Simulation summary

Calculations on Ag2SbO4 in P4122 with r2SCAN yield a m*_DOS (electrons) of 7.8 mₑ, an effective density of states in the conduction band at 300 K of 5.5e+20 cm^-3, an energy separation to the next conduction band of the same spin of 0.00 eV, a mh* of 2.7 mₑ, a hole DOS mass mdh of 3.5 mₑ and a valence-band effective DOS at 300 K of 1.7e+20 cm^-3.

With r2SCAN+U, we obtain for RbCoO₂ in I-42d a maximum sphere-projected spin moment of 2.73 Bohr magnetons, a mean spin splitting ⟨ΔEs⟩ of the filled bands (topmost 1 eV) of 0.013 eV, an average spin splitting in the lowest 1 eV of unoccupied states of 0.003 eV and an energy change from the most favourable altermagnetic order to the most favourable competing order of 55 meV per magnetic atom.

Calculations on Ni₅SnGe in P4/mmm with r2SCAN yield a spectral width of the indefinite-permittivity range of 0.00 eV and an average interband ε₂ between 800 and 2500 nm of 62.

With r2SCAN, we obtain for LiErP₄O₁₂ in C2/c an electric field gradient Vzz at Li of -0.181 ×10²¹ V/m², a quadrupole asymmetry parameter for lithium of 0.31, a size of the Li NMR quadrupolar coupling CQ of 0.175 MHz and a Li NQR frequency ν_NQR (highest line) of 0.089 MHz.

Calculations on Ni₅CuZn₆ in Cmmm with r2SCAN yield a ρ × λ (worst axis) of 11.7 ×10⁻¹⁶ Ω m².

With r2SCAN, we obtain for Cs₂S₂O₃·H₂O in C2/m a bulk modulus K of 20 GPa.

Calculations on Y₂MgAl₂ in Cmmm with r2SCAN yield an imaginary part of the dielectric constant due to interband transitions at 3 eV of 12 and an imaginary part of the dielectric constant due to interband transitions at 5 eV of 7.8.

Calculations on Pr₃Tl in Pm-3m with r2SCAN yield a C11 of 66.4 GPa, a C12 of 28.5 GPa and a C44 of 26.2 GPa.

With r2SCAN+U+rVV10, we obtain for Co₂MnO₆ in P-1 a Weiss constant θ of 43 K.

With r2SCAN+U, we obtain for PbMnIrO₆ in P-31c an energy above the convex hull of 31 meV atom⁻¹, a theoretical density of 7.77 g/cc and a SOC-corrected formation energy of -1.286 eV/atom.

Calculations on Ca₂AgAu₃Al₄ in P-4m2 with r2SCAN yield a mean net atomic charge of Ca from Bader analysis of 1.43 e, a mean net atomic charge of Ag from Bader analysis of -1.12 e, a mean net atomic charge of Au from Bader analysis of -2.63 e and a mean net atomic charge of Al from Bader analysis of 1.54 e.

Calculations on Ba3TeO4Cl2 in Amm2 with r2SCAN yield a formation enthalpy of -2.5 eV/atom.